Calculated properties

Q: What does r2SCAN give for La3Ni3Sb4 (I-43d)?
A: The mass density is 7.69 g/cc, the E_hull (compound itself excluded from the hull) is 77 meV atom⁻¹, the cohesive energy per atom is 4.50 eV per atom and the N(EF) is 0.95 per eV per atom.

Q: What does r2SCAN give for KMg12O10F5 (P4/mmm)?
A: The mass density is 3.40 g/cc, the E_hull (compound itself excluded from the hull) is 36 meV atom⁻¹ and the cohesive energy per atom is 5.07 eV per atom.

Q: What does r2SCAN give for Co2NiSi (I-4m2)?
A: The mass density is 8.09 g/cc, the E_hull (compound itself excluded from the hull) is 75 meV atom⁻¹, the cohesive energy per atom is 4.94 eV per atom and the N(EF) is 0.73 per eV per atom.

Q: What does r²SCAN+rVV10 give for KInGe4Se8S2 (I-4)?
A: The mass density is 3.39 g/cc, the E_hull (compound itself excluded from the hull) is 40 meV atom⁻¹ and the cohesive energy per atom is 3.44 eV per atom.

Q: What does r2SCAN give for Zr3Co4Si4 (Immm)?
A: The mass density is 6.64 g/cc, the E_hull (compound itself excluded from the hull) is 11 meV atom⁻¹, the cohesive energy per atom is 5.74 eV per atom and the N(EF) is 0.43 per eV per atom.

Q: What does r²SCAN+D4 give for Bi3MoO6Cl3 (C2/m)?
A: The mass density is 6.84 g/cc.

Task: estimate the r2SCAN result for NdRh6Sb4 (P-6m2).
Answer: mass density 10.31 g/cc, E_hull (compound itself excluded from the hull) -10 meV atom⁻¹ and N(EF) 0.53 per eV per atom

Task: estimate the r2SCAN result for MgPtGe (P-62m).
Answer: mass density 9.64 g/cc, E_hull (compound itself excluded from the hull) -6 meV atom⁻¹, cohesive energy per atom 4.40 eV per atom and N(EF) 0.34 per eV per atom

Q: What does r2SCAN give for Ni3Pd4 (C2/m)?
A: The mass density is 10.73 g/cc, the E_hull (compound itself excluded from the hull) is 50 meV atom⁻¹, the cohesive energy per atom is 4.30 eV per atom and the N(EF) is 1.01 per eV per atom.

Q: What does r²SCAN+rVV10 give for ordered Mg0.2Cd0.8Te (I-4m2)?
A: The mass density is 5.37 g/cc, the E_hull (compound itself excluded from the hull) is 1 meV atom⁻¹ and the cohesive energy per atom is 2.58 eV per atom.

Task: estimate the r²SCAN+rVV10 result for TlV3O8 (P2/c).
Answer: mass density 4.41 g/cc, E_hull (compound itself excluded from the hull) 69 meV atom⁻¹ and cohesive energy per atom 5.63 eV per atom

Task: estimate the r2SCAN result for MnAs2 (Pa-3).
Answer: mass density 6.09 g/cc, E_hull (compound itself excluded from the hull) 46 meV atom⁻¹ and N(EF) 0.17 per eV per atom

Task: estimate the r2SCAN result for Hf6Rh7As3Te4 (R3).
Answer: mass density 10.24 g/cc, E_hull (compound itself excluded from the hull) 67 meV atom⁻¹ and cohesive energy per atom 5.64 eV per atom

Task: estimate the r2SCAN result for La4MgAl2O10 (I4/mmm) (no spin).
Answer: mass density 6.41 g/cc and cohesive energy per atom 6.62 eV per atom

Q: What does r2SCAN give for Ba3SiTeSe4 (P4/ncc)?
A: The mass density is 4.97 g/cc, the E_hull (compound itself excluded from the hull) is 45 meV atom⁻¹ and the cohesive energy per atom is 4.33 eV per atom.

Q: What does r2SCAN give for Ta4Ga2C (Pbam)?
A: The mass density is 13.21 g/cc, the E_hull (compound itself excluded from the hull) is 120 meV atom⁻¹, the cohesive energy per atom is 6.83 eV per atom and the N(EF) is 0.37 per eV per atom.

Task: estimate the r²SCAN+U+rVV10 result for K2Ni7O14 (R-3).
Answer: mass density 3.99 g/cc and E_hull (compound itself excluded from the hull) 58 meV atom⁻¹

Task: estimate the r2SCAN result for NaBC (P63/mmc).
Answer: mass density 2.69 g/cc, E_hull (compound itself excluded from the hull) 19 meV atom⁻¹ and cohesive energy per atom 5.08 eV per atom

Task: estimate the r²SCAN+U+rVV10 result for WMo2O6 (P42/mnm).
Answer: mass density 7.39 g/cc and E_hull (compound itself excluded from the hull) -10 meV atom⁻¹

Task: estimate the r²SCAN+rVV10 result for LaCdPSe (P-3m1).
Answer: mass density 5.42 g/cc and cohesive energy per atom 4.26 eV per atom

Task: estimate the r2SCAN result for YPbSnGe (Cmcm).
Answer: mass density 7.89 g/cc, E_hull (compound itself excluded from the hull) 87 meV atom⁻¹, cohesive energy per atom 3.94 eV per atom and N(EF) 0.35 per eV per atom

Task: estimate the r2SCAN result for LaIr3B (Cm).
Answer: mass density 15.24 g/cc, E_hull (compound itself excluded from the hull) 9 meV atom⁻¹, cohesive energy per atom 6.98 eV per atom and N(EF) 0.49 per eV per atom

Task: estimate the r2SCAN result for Ba4AuAsS3 (P63/mmc).
Answer: mass density 5.41 g/cc, E_hull (compound itself excluded from the hull) 2 meV atom⁻¹, cohesive energy per atom 4.56 eV per atom and N(EF) 0.01 per eV per atom

Task: estimate the r²SCAN+rVV10 result for 2H-niobium ditelluride (no spin).
Answer: mass density 7.02 g/cc, cohesive energy per atom 4.45 eV per atom and N(EF) 1.108 per eV per atom
In experiments on NbTe2 (hexagonal), the density is 7.62 g/cm³.

Task: estimate the r2SCAN result for Sr21Sm2O24 (P2/m).
Answer: mass density 5.15 g/cc and E_hull (compound itself excluded from the hull) 21 meV atom⁻¹

Q: What does r2SCAN give for Ti2V2GaC3 (P63/mmc)?
A: The mass density is 5.72 g/cc, the E_hull (compound itself excluded from the hull) is -11 meV atom⁻¹, the cohesive energy per atom is 6.34 eV per atom and the N(EF) is 0.32 per eV per atom.

Q: What does r2SCAN give for magnesium cobalt sulfide (Fd-3m)?
A: The mass density is 3.87 g/cc, the E_hull (compound itself excluded from the hull) is 70 meV atom⁻¹ and the cohesive energy per atom is 4.04 eV per atom.

Q: What does r²SCAN+rVV10 give for LiInAlSbO6 (Pna21)?
A: The mass density is 5.52 g/cc and the cohesive energy per atom is 5.00 eV per atom.

Task: estimate the r2SCAN result for Na7Bi2Nb5O21 (R3).
Answer: mass density 4.93 g/cc, E_hull (compound itself excluded from the hull) 27 meV atom⁻¹ and cohesive energy per atom 5.26 eV per atom

Task: estimate the r²SCAN+rVV10 result for orthorhombic strontium digermanide.
Answer: mass density 4.85 g/cc, E_hull (compound itself excluded from the hull) 24 meV atom⁻¹ and cohesive energy per atom 3.93 eV per atom

Task: estimate the r2SCAN result for Ba8ScHf3Ta4O24 (P4/mmm).
Answer: mass density 8.21 g/cc, E_hull (compound itself excluded from the hull) 28 meV atom⁻¹, cohesive energy per atom 6.90 eV per atom and N(EF) 0.22 per eV per atom

Task: estimate the r2SCAN result for EuHfS3 (Pnma).
Answer: mass density 6.28 g/cc, E_hull (compound itself excluded from the hull) -17 meV atom⁻¹ and cohesive energy per atom 5.57 eV per atom